[PBE+D2] CdNa (No. 59): density of electronic states g(E) within roughly 0.2 eV on either side of the Fermi level = 0.388 states/eV per atom
[rVV10] Se₆TaTi₂ (No. 12): density of electronic states g(E) within roughly 0.2 eV on either side of the Fermi level = 0.481 states/eV per atom
[GGA-PBE] C₃Nb₂Ta (No. 139), (001) slab, 6.7 Å slab: density of electronic states g(E) within roughly 0.2 eV on either side of the Fermi level = 0.368 states/eV per atom
[revPBE] CoNiSi₄ (No. 166), (112̄0) slab, 7.6 Å slab (remark: doubtful): density of electronic states g(E) within roughly 0.2 eV on either side of the Fermi level = 0.412 states/eV per atom
[r²SCAN] LiAg3Pd2H4 (Amm2), (010) surface, 9.2 Å film: density of electronic states g(E) within roughly 0.2 eV on either side of the Fermi level = 0.126 states/eV per atom
[DFT-LDA] PbTi₃ (No. 194), (0001) slab, 7.1 Å slab: density of electronic states g(E) within roughly 0.2 eV on either side of the Fermi level = 1.916 states/eV per atom
[DFT-LDA] AlB₂Re₂ (No. 65), (110) slab, 11.7 Å slab: density of electronic states g(E) within roughly 0.2 eV on either side of the Fermi level = 0.485 states/eV per atom
[GGA-PBEsol] NaTh₃ (No. 221), (111) slab, 5.7 Å slab: density of electronic states g(E) within roughly 0.2 eV on either side of the Fermi level = 1.788 states/eV per atom
[GGA-PBE] NbSi₆W₂ (No. 69), (001) slab, 13.7 Å slab: density of electronic states g(E) within roughly 0.2 eV on either side of the Fermi level = 0.456 states/eV per atom
[PBE+rVV10L] La₃Pb₇ (No. 65), (010) slab, 13.0 Å slab (remark: doubtful): density of electronic states g(E) within roughly 0.2 eV on either side of the Fermi level = 0.545 states/eV per atom
[r²SCAN] RhRu (No. 12), (001) slab, 8.2 Å slab: density of electronic states g(E) within roughly 0.2 eV on either side of the Fermi level = 1.339 states/eV per atom
[GGA-PBE] AlFe₂Si (No. 225), (110) slab, 5.9 Å slab (remark: doubtful): density of electronic states g(E) within roughly 0.2 eV on either side of the Fermi level = 1.394 states/eV per atom
[WC] Ag3Zn, (111) film, about 9 Å thick, with Sn for the outermost Ag (remark: doubtful): density of electronic states g(E) within roughly 0.2 eV on either side of the Fermi level = 0.294 states/eV per atom
[GGA-PBEsol] NiFe, (001) film, about 9 Å thick ({10-10} on the underlying hexagonal axes), with Mn for the outermost Fe: density of electronic states g(E) within roughly 0.2 eV on either side of the Fermi level = 1.067 states/eV per atom, spin polarization ratio near the Fermi energy = -32.96 %, highest spin magnetic moment among all atomic sites = 3.220 μB
[GGA-PBEsol] Nb, (111)-oriented slab, approx. thickness 8 Å, Ta instead of the outermost Nb: density of electronic states g(E) within roughly 0.2 eV on either side of the Fermi level = 1.247 states/eV per atom
[GGA-PBE] GeSi₃TiZr (No. 5): density of electronic states g(E) within roughly 0.2 eV on either side of the Fermi level = 0.361 states/eV per atom
[GGA-PBE] GaP, (0001) film, about 13 Å thick, with B for the outermost Ga: density of electronic states g(E) within roughly 0.2 eV on either side of the Fermi level = 0.449 states/eV per atom
[GGA-PBEsol] AgInSn (Amm2), (010) surface, 8.7 Å film (remark: doubtful): density of electronic states g(E) within roughly 0.2 eV on either side of the Fermi level = 0.338 states/eV per atom
[GGA-PBEsol] MnP-type IrSi (Pnma): density of electronic states g(E) within roughly 0.2 eV on either side of the Fermi level = 0.376 states/eV per atom
[WC] FeB-type SiTi, (100) slab, 12.9 Å slab: density of electronic states g(E) within roughly 0.2 eV on either side of the Fermi level = 0.507 states/eV per atom
[MS2] As₂Nb (No. 12), (100) slab, 8.1 Å slab: density of electronic states g(E) within roughly 0.2 eV on either side of the Fermi level = 0.438 states/eV per atom
[DFT-LDA] AgCu, (001)-oriented slab, approx. thickness 9 Å, Ni instead of the outermost Ag (remark: doubtful: the average over energy may be far from the value at the Fermi level itself, and can even change the other way): density of electronic states g(E) within roughly 0.2 eV on either side of the Fermi level = 0.885 states/eV per atom
[r²SCAN] CoTe₂, (010)-oriented slab, ca. 9 Å thick: density of electronic states g(E) within roughly 0.2 eV on either side of the Fermi level = 0.557 states/eV per atom
[GGA-PBEsol] B20-type GeMn, (001) slab, 9.5 Å slab: density of electronic states g(E) within roughly 0.2 eV on either side of the Fermi level = 0.686 states/eV per atom, spin polarization ratio near the Fermi energy = -19.06 %, highest spin magnetic moment among all atomic sites = 3.122 μB